HSE06 (on a learned potential's structures, which DFT didn't relax again where its forces were small, with any size correction from that potential's own relaxations, and in HSE06's lattice) run on Mg3V2O8 [Cmce], ion: Ag, by: interstitial, directions: 1 finished: silver interstitial migration energy along the most favorable pathway (HSE06) = 1.294 eV